compound & case & theory & remark & O 1s chemical shift in binding energy, referenced to the average of all O sites in the defect-free film [eV] \\
\hline
amorphous InGaZnO$_{4}$ cooled from the melt at 270 K/ps & O atom (neighbours Ga at 1.86 Å (which has 4 O), Ga at 1.90 Å (4 O), Zn at 2.10 Å (4 O)), defect-free, quenched sample 8 & LAK ΔSCF on r2SCAN geometries & not checked against measurements; a learned potential made the glass & 0.78 \\